Computed values

Calculations on gold titanium fluoride (AuTiF6) (C2/m, no. 12) with HSE06 yield a sizes of the largest moments within atomic spheres (Au) of 0.64 μB.
With r2SCAN shifted to the HSE06 gap, we obtain for Tb-AV-22 (K3TbSi3O8(OH)2) (remark: 4f levels left out) an onset of direct absorption at 1 per μm of 7.09 eV, a calculated onset above band gap of 0.59 eV, an onset of direct absorption at 10 per μm of 8.20 eV, a direct absorption at 589 nm of 0.00 per μm and an efficiency of an ideal solar cell 0.5 μm thick by direct absorption of 0.0 %.
Calculations on intermetallic Sr2PdBi3 (Pmm2, no. 25) with r2SCAN+rVV10 yield a mean Bader basin volume (Sr) of 21.7 Å³, a mean Bader basin volume (Pd) of 28.9 Å³ and a mean Bader basin volume (Bi) of 40.9 Å³.
Calculations on bismuth gold fluoride (Bi2AuF12) (P-1, no. 2) with r2SCAN+rVV10 yield a shear modulus of 9.2 GPa, a Young's modulus of 24.1 GPa, a Poisson ratio of 0.31, a density of 6.46 g/cm³, a hydrostatic bulk modulus of 18.9 GPa and a universal anisotropy index of 2.8.
Calculations on La8P3Te4S (R-3m, no. 166) with r2SCAN+rVV10 yield a field gradient Vzz (P) of -0.34 ×10²¹ V/m², a field gradient's asymmetry (P) of 0.94, a field gradient Vzz (S) of 0.20 ×10²¹ V/m², a field gradient's asymmetry (S) of 0.00, a quadrupole coupling size (S) of 0.339 MHz and a highest NQR line (S) of 0.169 MHz.
With HSE06, we obtain for V4SbS8 (F-43m, no. 216) a calculated band gap of 0.00 eV.
With r2SCAN+rVV10, we obtain for C19H13CoNO5 (C2/c) an electron density of states mass of 3.5 m_e, an effective density of conduction states at 300 K of 1.7e+20 per cm³, a distance to the next conduction band of its spin of 0.19 eV, a hole mass of 36 m_e, a hole density of states mass of 12 m_e and an effective density of valence states at 300 K of 1.1e+21 per cm³.
Calculations on antifluorite sodium selenide with r2SCAN+rVV10 yield a mean Bader charge (Na) of 0.82 e and a mean Bader charge (Se) of -1.65 e.
Calculations on YMg2Pt3 (P4/mmm) with r2SCAN yield a volume of 17.6 Å³ per atom.
Calculations on YFeSbO6 (P312) with r2SCAN+U yield a mean Bader charge (Y) of 2.35 e, a mean Bader charge (Fe) of 1.99 e, a mean Bader charge (Sb) of 3.07 e and a mean Bader charge (O) of -1.24 e.
With r2SCAN shifted to the HSE06 gap, we obtain for CaNH (Pnma) a refractive index at long wavelengths of 1.96, an electronic permittivity of 3.85, a refractive index at 589 nm of 2.03, a birefringence at long wavelengths of 0.044, a birefringence at 589 nm of 0.036 and an onset of direct absorption at 1 per μm of 2.88 eV.
Calculations on ordered Mg1.5Zn4.5Pd (Immm, no. 71) with r2SCAN yield a permittivity at 633 nm (ε1) of -19 and a permittivity at 633 nm (ε2) of 20.